r²SCAN predicts that rhombohedral CsTlI₂ in R3m has a highest Γ-point phonon frequency of the simulation cell of 69.25 1/cm.
GGA-PBEsol gives cubic Ca₂Sc₆O in Fm3̄m an average DOS within approximately ±0.2 eV of the Fermi level of 1.525 states/eV per atom, an isotropic shear modulus μ (Hill approximation) of 16.65 GPa, a Hill-averaged Young's modulus of 44.17 GPa, an elastic tensor component C11 of 49.85 GPa, an elastic tensor component C12 of 38.60 GPa and an elastic tensor component C44 of 33.09 GPa.